formula  space group  theory  remark  orientationally averaged effective hole mass (harmonic average) [mₑ]
tetragonal BeCaP₄SiSn  I-4  MGGAC  doubtful  0.686